Simulation summary

Task: estimate the r2SCAN+rVV10//rev-vdW-DF2 result for the reaction Rh(EtCp)(cod)* → Rh(cyclo[CH2CH2CHCHCH2CHCHCH])(EtCp)* + H* on Rh(211) (cod: 1,5-cyclooctadiene) (remark: the same calculation in rev-vdW-DF2 missed its lab check; the barrier may be far too high, as the path may not begin at the reactant's lowest pose; the slab's lower magnetic state isn't used).
Answer: E_a from the adsorbed reactant 0.67 eV and transition-state energy referenced to the vapor-phase reactant -3.22 eV

Task: estimate the rev-vdW-DF2 result for the elementary step MoF2* + * → MoF* + F* on Mo(321) (remark: this method missed its lab check).
Answer: E_a from the adsorbed reactant 0.02 eV

Task: estimate the optB88-vdW//rev-vdW-DF2 result for the reaction CH3C(N)NCH(CH2)CH2* → CH3C(N)NCH(CH)CH2* + H* on Al/Co-terminated CoAl(110) (remark: the same calculation in rev-vdW-DF2 missed its lab check).
Answer: E_a from the adsorbed reactant 0.52 eV

Q: What does optB88-vdW//rev-vdW-DF2 give for the reaction Ru(acac)2(CO)2* → Ru(acac)(CO)2* + acac* on Ru(10-15) (acac: acetylacetonate) (remark: the same calculation in rev-vdW-DF2 missed its lab check; DFT didn't follow the whole path)?
A: The E_a from the adsorbed reactant is 0.03 eV and the transition-state energy referenced to the vapor-phase reactant is -3.31 eV.

Q: What does r2SCAN+rVV10//rev-vdW-DF2 give for C2H6_ads → C2H5_ads + H_ads on aluminum-terminated RuAl(100) (remark: the same calculation in rev-vdW-DF2 missed its lab check)?
A: The E_a from the adsorbed reactant is 1.44 eV and the transition-state energy referenced to the vapor-phase reactant is 1.23 eV.

Task: estimate the optB88-vdW//rev-vdW-DF2 result for Ti(CH3C(CH2)CH3)Cl3* → TiCl3* + CH3C(CH2)CH3* on the Al-terminated γ-TiAl(110) surface (remark: the same calculation in rev-vdW-DF2 missed its lab check).
Answer: E_a from the adsorbed reactant 0.41 eV

Task: estimate the r2SCAN+rVV10//rev-vdW-DF2 result for the surface reaction HCO_ads → CO_ads + H_ads on C54-type TiSi2(131) terminated by both Si and Ti atoms (axis convention a < b < c) (remark: the same calculation in rev-vdW-DF2 missed its lab check).
Answer: E_a from the adsorbed reactant 0.69 eV

Q: What does optB88-vdW//rev-vdW-DF2 give for the elementary step CH2CHC* + * → CHCHC* + H* on Ir(211) (remark: the same calculation in rev-vdW-DF2 missed its lab check)?
A: The E_a from the adsorbed reactant is 0.27 eV.